First-principles data

| Formula | Space group | System | Theory | Result |
|---|---|---|---|---|
| Sc6ZnAl5 | #65 | neutral scandium vacancy (14-fold site), 36-atom simulation cell | HISS | average DOS within approximately ±0.4 eV of the Fermi level 0.365 states/eV per atom |
| Ca3IrNi6B2 | C2/m | Ga substituting for B, 1 in 6 | GGA-PBEsol | average DOS within approximately ±0.4 eV of the Fermi level 0.573 states/eV per atom |
| Al | #139 | substitutional iridium impurity, 6.25% Ir substitution | GGA-PBEsol | average DOS within approximately ±0.4 eV of the Fermi level 0.405 states/eV per atom |
| La4RhGa3 | #25 | neutral rhodium vacancy, 32-atom simulation cell | HSE | average DOS within approximately ±0.4 eV of the Fermi level 0.759 states/eV per atom |
| NbSe2 | #194 | substitutional iridium impurity at the niobium site (site 2 of 2), 1 in every 12 substituted | optB86b-vdW | average DOS within approximately ±0.4 eV of the Fermi level 0.608 states/eV per atom |
| LuCu2O4 | #88 | - | AM05 | average DOS within approximately ±0.4 eV of the Fermi level 0.452 states/eV per atom; DOS spin polarization near EF 13.23 %; largest on-site spin moment 0.155 Bohr magnetons |
| C15 TiCo2 | #227 | substitutional germanium impurity at the titanium site, 12.5% Ge substitution | HISS | average DOS within approximately ±0.4 eV of the Fermi level 0.311 states/eV per atom; DOS spin polarization near EF -18.51 %; total spin moment ms of the cell 13.62 Bohr magnetons; largest on-site spin moment 1.884 Bohr magnetons |
| La2Ni4GeP3 | #35 | substitutional arsenic impurity at the phosphorus site (site 3 of 3), 1 in every 9 substituted | LDA | average DOS within approximately ±0.4 eV of the Fermi level 0.516 states/eV per atom |